DFT results

Crystal, System, Functional, Remark, Result
Ni in place of one Si atom 4.9 Å below the Ni/Si-terminated NiSi(111) surface, "shortest axis b, longest axis c", r²SCAN+rVV10 on rescaled rev-vdW-DF2 geometries, the same calculation in rev-vdW-DF2 missed its lab check on pure metals, formation energy of substitutional Ni with respect to elemental solid Si and ferromagnetic bulk Ni 1.58 eV
single Cl-for-Sc substitution 4.9 Å under the mixed Al–Sc termination of Al₃Sc(111), chlorine relaxes away from the ideal site, rev-vdW-DF2, this method missed its lab check on pure metals, "incorporation energy of Cl in place of Sc (Cl supplied by gaseous HCl minus ½ H₂, displaced atom going to crystalline Sc) 4.00 eV"
Al on Ru's site in amorphous Ru80P20, mean over sites, RPBE on r²SCAN geometries, not checked against measurements; a learned potential made the glass, substitutional defect formation energy (bulk Al and bulk Ru reservoirs) -1.21 eV
In in place of one Al atom in the top plane of the Al/Ni-terminated NiAl(110) surface, -, rev-vdW-DF2, this method missed its lab check on pure metals, substitution energy E_sub with InH₃ gas minus 3/2 H₂ as the In reservoir and solid Al as the Al reservoir -1.81 eV; segregation energy ΔE_seg referenced to a like site 4.2 Å beneath the surface (negative values favour this site) -1.23 eV
Ge in place of one Co atom 0.1 Å below the Co/Si-terminated CoSi(100) surface, -, rev-vdW-DF2, this method missed its lab check on pure metals; the clean slab may be magnetic, "substitution energy ΔE_sub (Ge source: solid Ge, Co sink: bulk ferromagnetic Co) 0.38 eV"
Ta in place of one Rh atom 3.7 Å below the Rh(100) surface, -, RPBE on rescaled rev-vdW-DF2 geometries, the same calculation in rev-vdW-DF2 missed its lab check on pure metals, energy to replace one rhodium atom with tantalum using the elemental solids as reservoirs -1.87 eV
"Ge-doped Ru(10-10) (one substitutional dopant, site 3.0 Å below the surface)", -, BEEF-vdW on rescaled rev-vdW-DF2 geometries, the same calculation in rev-vdW-DF2 missed its lab check on pure metals, energy to replace one ruthenium atom with germanium using the elemental solids as reservoirs 0.40 eV; segregation energy ΔE_seg referenced to a like site 4.6 Å beneath the surface (negative values favour this site) 0.14 eV
"Al-doped ferromagnetic Ni(111) (one Ni site substituted, 2.0 Å below the surface)", -, rev-vdW-DF2, this method missed its lab check on pure metals, "substitution energy ΔE_sub (Al source: solid Al, Ni sink: bulk ferromagnetic Ni) -1.65 eV; segregation energy ΔE_seg referenced to a like site 4.0 Å beneath the surface (negative values favour this site) -0.12 eV"
substitutional Al on the Zr site in amorphous Zr₄₁Si₁₁N₄₈, unweighted average over sites, PBEsol on r²SCAN geometries, not checked against measurements; a learned potential made the glass, substitutional defect formation energy (bulk Al and bulk Zr reservoirs) 1.45 eV
substitutional Al at the Ti site 2.8 Å below the Si/Ti-terminated C54-TiSi₂(131) surface, "crystal axes a, b, c in order of increasing length", BEEF-vdW on rescaled rev-vdW-DF2 geometries, the same calculation in rev-vdW-DF2 missed its lab check on pure metals, energy to replace one titanium atom with aluminum using the elemental solids as reservoirs 2.89 eV; segregation energy ΔE_seg referenced to a like site 4.6 Å beneath the surface (negative values favour this site) 0.22 eV
"W-doped Pd(111) (one substitutional dopant, site 2.3 Å below the surface)", -, BEEF-vdW on rescaled rev-vdW-DF2 geometries, the same calculation in rev-vdW-DF2 missed its lab check on pure metals, energy to replace one palladium atom with tungsten using the elemental solids as reservoirs -1.33 eV; segregation energy ΔE_seg referenced to a like site 4.5 Å beneath the surface (negative values favour this site) -0.18 eV
single F-for-Rh substitution 4.3 Å under the mixed Al–Rh termination of RhAl(110), -, BEEF-vdW on rescaled rev-vdW-DF2 geometries, the same calculation in rev-vdW-DF2 missed its lab check on pure metals, "incorporation energy of F in place of Rh (F supplied by gaseous HF minus ½ H₂, displaced atom going to crystalline Rh) 3.23 eV"
"Nb-doped W(110) (one substitutional dopant, site 2.2 Å below the surface)", -, rev-vdW-DF2, this method missed its lab check on pure metals, energy to replace one tungsten atom with niobium using the elemental solids as reservoirs -0.39 eV; segregation energy ΔE_seg referenced to a like site 4.4 Å beneath the surface (negative values favour this site) 0.00 eV
W in place of one Ti atom 4.2 Å below the TiN(100) surface, -, r²SCAN+rVV10 on rescaled rev-vdW-DF2 geometries, the same calculation in rev-vdW-DF2 missed its lab check on pure metals, energy to replace one titanium atom with tungsten using the elemental solids as reservoirs 3.94 eV
substitutional platinum impurity on a host site 0.7 Å below the stepped (321) face of molybdenum, -, RPBE on rescaled rev-vdW-DF2 geometries, the same calculation in rev-vdW-DF2 missed its lab check on pure metals, energy to replace one molybdenum atom with platinum using the elemental solids as reservoirs -0.73 eV; segregation energy ΔE_seg referenced to a like site 4.0 Å beneath the surface (negative values favour this site) -1.03 eV
Ni in place of one Si atom 4.2 Å below the Si-terminated TaSi2(10-12) surface, -, rev-vdW-DF2, this method missed its lab check on pure metals, formation energy of substitutional Ni with respect to elemental solid Si and ferromagnetic bulk Ni 1.01 eV